We ran PBEsol on HSE06 geometries on interstitial H (charge -1; 3.0 Å into the amorphous HfO2 from the interface; nearest its centre are H at 0.0 Å, Hf at 1.9 Å and Hf at 2.0 Å) in a stack of amorphous HfO2 on amorphous SiO2 (remark: atoms' shifts narrowly missed their lab check; one small model of the interface) and found that its initial-state Hf 4f XPS shift produced by the defect at a single atomic site 1.9 Å from its center is -0.47 eV, its initial-state Hf 4f XPS shift produced by the defect at a single atomic site 2.0 Å from its center is -0.17 eV, its initial-state O 1s binding-energy shift caused by the defect (one atom 2.3 Å from the defect's centre, the 4th highest in value of 4 sorts there) is -0.47 eV, its initial-state O 1s BE shift due to the defect for the atom with the 3rd highest of 4 distinct values 2.3 Å from its center is -0.41 eV, its defect-induced O 1s BE shift without final-state effects (one atom 2.3 Å from the defect center, 2nd highest signed value of the 4 site types there) is -0.32 eV and its defect-induced O 1s BE shift without final-state effects (one atom 2.3 Å from the defect center, maximum signed value of the 4 site types there) is -0.17 eV.

When the aqueous conversion of [Ce(HSO4)(H2O)7]²⁺ (square antiprismatic, doublet, ligand bound by 1 sulfuryl O, protonated at sulfuryl O) to [Ce(HSO4)(H2O)8]²⁺ (capped square antiprismatic, doublet, ligand bound by 1 sulfuryl O, protonated at sulfuryl O) (balanced by liquid water; ligand, in any protonation state: sulfate) is calculated with ωB97M-V/SMD//B3LYP-D4 with 12 explicit outer waters and a learned potential's vibrations (remark: not checked against measurements; unsure by about 10 kJ/mol), the change in standard Gibbs free energy at 25 °C is 0.0 kJ/mol.